Calculated properties

Within the study of a defect in HSE06 (in r2SCAN's lattice), a Mo antisite on the Y site in orthorhombic yttrium molybdate (Pbcn, No. 60) is found to have a donor ionisation energy EC − ED calculated with HSE06 of 2.40 eV, an EA − E_VBM of the defect (HSE06) of 5.53 eV and a deepest defect level from the nearest band edge (HSE06) of 2.40 eV.
Pb at the Se position in Ge₄SeS₃ (P-1, No. 2) was studied in the study of a defect (r2SCAN+rVV10, against HSE06's band edges), where its defect formation energy E_f (EF at midgap, most favorable chemical potentials) equals 2.88 eV.
V₃B₄ (vanadium boride) (Immm, No. 71) was studied in r²SCAN, where its K0 equals 292 GPa.
Eu3HgO (Pm-3m) was studied in r²SCAN, where its elongation of the Wulff shape equals 1, its particle flatness (Wulff model) equals 1, its dominant facet family's share of the equilibrium crystal shape (ECS) area equals 42 %, its surface energy weighted by Wulff facet area fractions equals 0.657 J/m2, its energy of formation of a 5 nm nanocrystal equals -1.326 eV/atom and its sphericity (Wulff construction) equals 0.96.
Tb(SeO₃)Cl (Pnma, No. 62) was studied in r2SCAN+rVV10, where its ΔEf equals -2.3 eV/atom.
Zr₂Ti₃Si₄ (zirconium titanium silicide) (P2₁/c, No. 14) was studied in r²SCAN, where its ΔEf equals -1.0 eV/atom.
Within r²SCAN, CaNbB₄ (calcium niobium boride) (P6/mmm, No. 191) is found to have a V/N of 10 A^3/atom.
Within an optimally tuned hybrid (PBE-based), InAsSe (Pnma, No. 62) is found to have a tuned percentage of short-range HF exchange of 23.6 % and a spatial spread of the Wannier orbital on which the hybrid functional is tuned of 4.67 Å².